DFT results

* clean Si(001)-2×1, band of the bend of SiH bonded to three Si (2 modes per cell) at the reacting site after the step NH3(g) → NH2* + H* (at the two atoms of one dimer (bare Si and bare Si)), 2.4 nm² cell: r²SCAN+rVV10 (remark: the product may have lower forms) harmonic wavenumber of the band's lowest mode 595 cm-1, harmonic wavenumber of the band's highest mode 622 cm-1